Simulation summary

At the WC level, antiperovskite Sc3InN (Pm-3m) (P = 3 GPa) shows a calculated Eg of 0.00 eV. According to mBJ, CS2 (P42/mnm) has a calculated Eg of 3.50 eV.